{"compound": "Si(110) with a monolayer of H (one on each outermost Si atom)", "system": "etch step (*Si)(*SiH)2SiF + HF(g) + NH3(g) → (*Si)(*SiH)SiF2 + *SiH2 + NH3(g) (HF breaking the Si-Si chain bond, with NH3 as the proton's relay), supercell cross-section 1.25 nm²", "method": "HSE06-D3(BJ)//r²SCAN+rVV10", "remark": "its k-points omit Γ, so the gap may be too wide", "calculated gap of the thin slab with its surface states (before the step) [eV]": 2.51, "highest occupied level of the slab (before the step, relative to vacuum) [eV]": -5.69, "lowest unoccupied level of the slab (before the step, relative to vacuum) [eV]": -3.18, "calculated gap of the thin slab with its surface states (after the step, with any gaseous product gone) [eV]": 2.49, "highest occupied level of the slab (after the step, with any gaseous product gone, relative to vacuum) [eV]": -5.75, "lowest unoccupied level of the slab (after the step, with any gaseous product gone, relative to vacuum) [eV]": -3.26}
{"compound": "N on O's site in amorphous InGaZnO4 of low density (4.75 g/cm³)", "system": "charge -1, as a nitride ion, with N bonded to Ga at 1.89 Å, Zn at 1.98 Å, In at 2.06 Å, In at 2.12 Å", "method": "DFT-r2SCAN", "remark": "a learned potential made the glass", "highest harmonic wavenumber of the defect's atoms, with the host held [cm-1]": 763, "Bader charge of that N [e]": -1.58}
{"compound": "amorphous SiO2 with an OH coverage of 4.1 nm⁻²", "system": "etch step (*O)3Si(OH) + HF(g) + MeOH(g) → (*O)3SiF + CH3OH(g) + H2O(g) (HF replacing OH, with MeOH as the proton's relay), 1.45 nm² cell, Si site starting with 1.59, 1.61, 1.64 and 1.65 Å bonds to O", "method": "rev-vdW-DF2//r²SCAN+rVV10", "remark": "r2SCAN+rVV10 missed its lab check on barriers; one patch of a glass that a learned potential made; one site of one small amorphous model; the surface is metastable, as it has a lower form", "activation barrier (from the adsorbed state) [eV]": 0.96, "transition-state energy (relative to the separated reactants) [eV]": -0.50, "reverse barrier (from the adsorbed products) [eV]": 0.34}
{"compound": "O in the asymmetric (8 -9 1 5)/(4 -3 -1 -15) boundary of a 86°-misoriented hcp Ru bicrystal", "system": "lowest arrangement found, 3.86 solute atoms per nm²", "method": "LAK + Landauer transport", "remark": "the same calculation in r2SCAN missed its lab check on pure metals' clean boundaries; the solute changed the boundary's structure; a lower structure may exist", "specific resistance added to the clean boundary's [fΩ m²]": 0.098, "specific resistance [fΩ m²]": 0.920, "mean electron reflection probability (incident from the (8 -9 1 5) grain) [%]": 57.4, "mean electron reflection probability (incident from the (4 -3 -1 -15) grain) [%]": 63.0, "Landauer conductance per area [×10¹⁵ S/m²]": 0.6544}
{"compound": "perovskite CaHfO3", "system": "(001) film at +3% biaxial strain, space group P21/m", "method": "DFT-PBEsol", "remark": "not checked against measurements", "lowest zone-center optical phonon (20-atom cell, no LO-TO splitting) [cm-1]": 56, "highest zone-center optical phonon (20-atom cell, no LO-TO splitting) [cm-1]": 770}
{"compound": "neutral F loss channel in DEA to gaseous XeF2 leaving XeF⁻ as a loosely bound complex", "method": "ωB97M-V//ωB97X-D3(BJ)", "remark": "not checked against measurements", "thermochemical threshold energy at 0 K [eV]": -1.12}
{"compound": "Heusler ScCu2In", "system": "(110) surface orientation, in-plane transport direction orthogonal to [1-10], no grain boundaries, purely diffuse surface scattering", "method": "r²SCAN + a Boltzmann size-effect model", "remark": "not checked against measurements; its bulk resistivity comes from a calculation that missed its lab check", "thin-film resistivity at 295 K (5 nm thick) [μΩ cm]": 21.6, "thin-film resistivity at 295 K (10 nm thick) [μΩ cm]": 18.2, "thin-film resistivity at 295 K (20 nm thick) [μΩ cm]": 16.2}
{"compound": "*SiHF3 → *SiHF2 + *F over Mo(110)", "method": "harmonic transition-state theory on RPBE//rev-vdW-DF2", "remark": "the path may rise further; it probably has a faster way to split; only an estimate, as no saddle converged; the reactant is unbound in this method, so this means little", "log10 of the forward rate constant in s⁻¹ (200 °C)": 12.7, "log10 of the forward rate constant in s⁻¹ (300 °C)": 12.7, "log10 of the forward rate constant in s⁻¹ (400 °C)": 12.6}
{"compound": "amorphous In-Ga-Zn oxide (In:Ga:Zn = 3:1:2)", "system": "O atom (bonded to 1 In, 1 Ga and 2 Zn; 2.66 Å from the defect) at interstitial H (charge +1; as a hydroxyl; nearest metals In at 2.6 Å, In at 2.6 Å, In at 2.7 Å, Ga at 2.8 Å and Ga at 2.9 Å)", "method": "HSE06 on r²SCAN geometries", "remark": "such values missed their lab check; a learned potential made the glass", "quadrupole coupling C_Q of ¹⁷O [MHz]": 2.51}
{"compound": "β-Si3N4(0001) surface terminated with 6.0 NH2 and 6.0 NH per nm²", "system": "band of the bend of CH bonded to two C and Hf (the 5th highest in wavenumber of 5 such; 3 modes per cell) at the reacting site after the step N-H* + HfCp(NMe2)3 → N-Hf(C5H5)(NMe2)2* + HNMe2, supercell cross-section 1.5 nm²", "method": "r²SCAN+rVV10", "remark": "not checked against measurements; the product may have lower forms", "infrared intensity (per cell, field normal to the surface) [km/mol]": 26}
{"compound": "the reaction Ru(CH2C(CH)CH2)* → Ru* + CH2C(CH)CH2* on Ru/Si-terminated CsCl-type RuSi(110)", "method": "harmonic transition-state theory on rev-vdW-DF2", "remark": "this method missed its lab check on barriers", "log10 of the forward rate constant in s⁻¹ (200 °C)": -3.3, "log10 of the forward rate constant in s⁻¹ (300 °C)": -0.5, "log10 of the forward rate constant in s⁻¹ (400 °C)": 1.5, "log10 of the backward rate constant in s⁻¹ (300 °C, per site at unit coverages)": 9.8}
{"compound": "amorphous Al2O3 with an OH coverage of 7.2 nm⁻²", "system": "etch step *Al + *OH + HCl(g) + H2O(g) → *Al-Cl + H2O(g) + H2O(g) (HCl turning OH into H2O, with H2O as the proton's relay), 1.11 nm^2 surface supercell", "method": "r²SCAN+rVV10", "remark": "one patch of a glass that a learned potential made; the surface is metastable, as it has a lower form", "zero-point correction to the co-adsorption energy of both molecules before reaction [eV]": 0.17}
{"compound": "gas-phase dissociative electron attachment e⁻ + Zr(OMe)4(OH2) → Zr(OMe)3(OH2)⁻ + OCH3", "method": "B2GP-PLYP-D3(BJ)//ωB97X-D3(BJ)", "remark": "not checked against measurements", "thermochemical threshold energy at 0 K [eV]": 4.66}
{"compound": "clean Cu(111) surface", "system": "B atom (bonded to 3 Br, and to 3 Cu of the surface) of intact adsorbed BBr3, coverage 1.14 × 10¹⁴ cm⁻²", "method": "r²SCAN ΔSCF on r²SCAN+rVV10 geometries", "remark": "not checked against measurements; at best metastable, as a reacted form is lower", "core-level B 1s binding-energy shift (relative to B bonded to 3 Br in gaseous BBr3, after adding the adsorbate-free surface's work function) [eV]": -3.15, "initial-state part of the B 1s shift (relative to B bonded to 3 Br in gaseous BBr3, after adding the adsorbate-free surface's work function) [eV]": -0.24, "final-state (screening) part of the B 1s shift (relative to B bonded to 3 Br in gaseous BBr3, after adding the adsorbate-free surface's work function) [eV]": -2.91}
{"compound": "gaseous HBr⁺", "system": "doublet, cation of: hydrogen bromide", "method": "ωB97X-D3(BJ)", "zero-point energy [eV]": 0.155, "harmonic wavenumber [cm-1]": 2499}
{"compound": "Ga-doped Ge (Fd-3m, 8.1×10²⁰ cm⁻³, 1.85 at.% substitutional Ga)", "system": "non-SOC calculation, ordered array of neutral impurities, host at its undoped r2SCAN lattice constants, conduction band edge defined at L", "method": "TASK on r²SCAN geometries", "remark": "not checked against measurements", "Fermi level below the valence band edge [eV]": 0.397, "Fermi level below the conduction band edge [eV]": 1.140}
{"compound": "HfO2(-111) (monoclinic, hydroxylated, 2.3 terminal OH nm⁻² + 2.3 bridging OH nm⁻²)", "system": "surface Hf atom (bonded to 6 O, and to O of the adsorbate; 1.8 Å below the adsorbate-free surface's top heavy atom) beside intact adsorbed BuOH, coverage 0.76 × 10¹⁴ cm⁻²", "method": "PBEsol ΔSCF on r²SCAN+rVV10 geometries", "remark": "its lab check passed, but had no case like this; its calibration, in a metal, may not carry over; less sure for a transition metal in a compound", "core-level Hf 4f7/2 binding energy (from the vacuum level of the adsorbate-free surface, calibrated to one measured line) [eV]": 21.11}
{"compound": "3C-SiC (F-43m) with P on 1.56% of the C sites (7.6×10²⁰ cm⁻³)", "system": "periodic array of neutral dopants, at the undoped r2SCAN lattice, no spin-orbit coupling", "method": "DFT-r2SCAN", "remark": "not checked against measurements", "Fermi level above the conduction band edge (undoped host with as many electrons in rigid bands) [eV]": 0.421, "density of states at the Fermi level (undoped host with as many electrons in rigid bands) [per eV per cm³]": 2.9e+21}
{"compound": "gaseous InCpMe2⁺", "system": "doublet, cation of: (cyclopentadienyl)dimethylindium", "method": "ωB97X-D3(BJ)", "shortest In-C distance (center to ligand) [Å]": 2.101, "longest In-C distance (center to ligand) [Å]": 3.064, "C-In-C angle [degrees]": 156, "smallest C-In-Cp angle [degrees]": 97, "largest C-In-Cp angle [degrees]": 107}
{"compound": "hydroxylated (-111) surface of monoclinic ZrO2, with 4.5 bridging OH groups per nm²", "system": "reaction O-H* + MoCl5 → O-MoCl4* + HCl at a full inhibitor layer of aniline (bound by aniline + OH* → C6H6N* + H2O; 2.3 per nm²), less one molecule per cell,, cell footprint 1.33 nm², gas pressure set to 10 Pa", "method": "transition-state theory on optB88-vdW//r²SCAN+rVV10", "remark": "not checked against measurements; its electronic state is in doubt; with estimated vibrations", "Arrhenius activation energy of the reaction from the adsorbed state (400 °C) [eV]": 0.68, "log10 of the rate constant of the reaction from the adsorbed state in s⁻¹ (400 °C)": 8.5, "log10 of the reverse rate constant in s⁻¹ (400 °C)": 5.3, "log10 of the reaction probability per collision (400 °C)": 0.0}
{"compound": "Pca2₁ HfO2 with Al on 3.12% and Nb on 3.12% of the cation sites", "system": "fully relaxed at zero stress, one Hf30AlNbO64 special quasirandom structure, uniform switching path that exchanges the polar and spacer layers", "method": "r²SCAN+rVV10", "volume per cation site (at the transition state) [Å³]": 34.82, "calculated band gap (at the transition state) [eV]": 3.91}
{"compound": "5-atom Mo cluster on TiN(111), with a full layer of O in the places of the next N, and H on one O in three", "system": "most stable of the structures adsorbed flat", "method": "r²SCAN+rVV10", "remark": "an idealized termination", "shortest Mo-Mo distance within the cluster [Å]": 2.12, "shortest distance to a surface O atom [Å]": 2.06, "net Bader charge on the cluster [e]": 1.64, "net Hirshfeld spin moment on the cluster [μB]": 0.0, "adhesion energy against the free cluster frozen in this shape (positive if bound) [eV]": 5.30}
{"compound": "non-crystalline In–Ga–Zn oxide with [In]:[Ga]:[Zn] = 1:1:4", "system": "In atom (neighbours O at 2.07, 2.13, 2.17, 2.26, 2.34 and 2.35 Å; nearest metal Ga at 2.96 Å; 4.66 Å from the defect) at an O vacancy (charge +1; the missing O was bonded to 4 Zn; nearest metals Zn at 1.8 Å, Zn at 1.9 Å, Zn at 2.0 Å, Zn at 3.0 Å and Zn at 3.3 Å)", "method": "HSE06 on r²SCAN geometries", "remark": "not checked against measurements; a learned potential made the glass; it may ionize in a larger cell; this method's Ga and In couplings were 30 to 70% too small in two measured radicals; the isotropic part lacks core polarization; this form is never the stable one in HSE06", "isotropic ¹¹⁵In hyperfine coupling [MHz]": 154, "principal ¹¹⁵In hyperfine value (smallest in size) [MHz]": 153, "principal ¹¹⁵In hyperfine value (middle in size) [MHz]": 153, "principal ¹¹⁵In hyperfine value (largest in size) [MHz]": 157}
{"compound": "Sn-doped Si (Fd-3m, 3.9×10²⁰ cm⁻³, 0.781 at.% substitutional Sn)", "system": "periodically doped with neutral impurities, r2SCAN cell parameters from before doping, excluding SOC", "method": "TASK on r²SCAN geometries", "remark": "not checked against measurements", "number of free carriers per dopant in the host's bands": 0.00}
{"compound": "clean Rh(111) surface", "system": "O atom (bonded to 3 Rh of the surface) of reacted N2O (split into N2 (on Rh) and O (on Rh)), coverage 1.01 × 10¹⁴ cm⁻²", "method": "r²SCAN+rVV10", "remark": "other products may be lower", "shortest bond length O-Rh (to the surface) [Å]": 1.97, "longest bond length O-Rh (to the surface) [Å]": 1.99, "height above the adsorbate-free surface's top heavy atom [Å]": 1.3}
{"compound": "*CHOH → *COH + *H on CoSi2(111) (Si-terminated)", "method": "optB88-vdW//rev-vdW-DF2", "remark": "not checked against measurements", "reaction energy (each species adsorbed separately) [eV]": 0.36}
{"compound": "Mo(NtBu)2(NMe2)2 adsorbed on hydroxylated anatase TiO2(001), with 4.7 terminal OH per nm²", "system": "non-dissociative adsorption, θ = 0.39 nm⁻²", "method": "r²SCAN+rVV10", "remark": "the real surface's reconstruction is left out", "deformation energy of the surface [eV]": 1.80, "deformation energy of the adsorbate [eV]": 1.29, "interaction energy of the deformed adsorbate and surface [eV]": -5.12, "nonlocal dispersion term of the adsorption energy [eV]": -1.17}
{"compound": "pristine RuAl(110)", "system": "surface Al atom (bonded to 6 Ru and 2 Al, and to O of the adsorbate; 0.1 Å above the adsorbate-free surface's top heavy atom) beside intact adsorbed Ti(OMe)4, coverage 1.00 × 10¹⁴ cm⁻²", "method": "r²SCAN ΔSCF on r²SCAN+rVV10 geometries", "remark": "its lab check passed, but had no case like this", "core-level Al 2p3/2 binding-energy shift (relative to the substrate's own line) [eV]": 0.63, "initial-state part of the Al 2p3/2 shift (relative to the substrate's own line) [eV]": 0.66, "final-state (screening) part of the Al 2p3/2 shift (relative to the substrate's own line) [eV]": -0.03}
{"compound": "interstitial O in a stack of monoclinic HfO2(001) sandwiched between TaN(001) electrodes", "system": "monoclinic HfO2 side of interface 1, 7.5 Å from the outer electrode plane, sheet density 7.5×10¹³ cm⁻²", "method": "LAK", "remark": "one site in one model; the defect moves or rebonds away from this site", "charge state at the electrode's Fermi level [e]": 0.00, "number of Bader electrons that the electrode gains from the defect": 0.02, "Bader charge of the O atom [e]": -1.39}